Simulation summary

1. AsSb3Se2Te4 (space group No. 160): PBE+D3(BJ) formation energy -0.11 eV per atom
2. Pt2PdNiSi4 (space group No. 6): PBEsol formation energy -0.67 eV per atom
3. Ba2AlTaO6 (space group No. 123): PBEsol formation energy -3.11 eV per atom
4. Ga6AlN3As4 (space group R3m): PET-OMat-S (machine-learned potential) formation energy -0.12 eV per atom
5. PdP2 (space group No. 15): MACE-MPA-0 (machine-learned potential) formation energy -0.44 eV per atom
6. CdB2TiO6 (space group No. 148): MACE-MPA-0 (machine-learned potential) formation energy -2.51 eV per atom
7. TiSi3O8 (space group No. 143): PBEsol formation energy -2.91 eV per atom
8. Na2Zn2CSe (space group No. 99): WC (remark: doubtful: it includes the strain energy of another functional's geometry) formation energy -0.01 eV per atom
9. Cd5STe4 (space group No. 139): r2SCAN (remark: doubtful: it includes the strain energy of another functional's geometry) formation energy -0.42 eV per atom
10. Ni2SSe (space group No. 166): r2SCAN (remark: doubtful: it includes the strain energy of another functional's geometry) formation energy -0.27 eV per atom
11. Ca4BiAs (space group No. 107): MACE-MPA-0 (machine-learned potential) formation energy -0.82 eV per atom
12. In3B2P2As3 (space group No. 160): PBEsol formation energy 0.14 eV per atom